* InAlGa2As2Sb2 [Pm, monoclinic]: SCAN (remark: doubtful: it includes the strain energy of another functional's geometry) ΔH_mix relative to InGa3As2Sb2 (Pm) and InAl3As2Sb2 (Pm) 2.112 meV/atom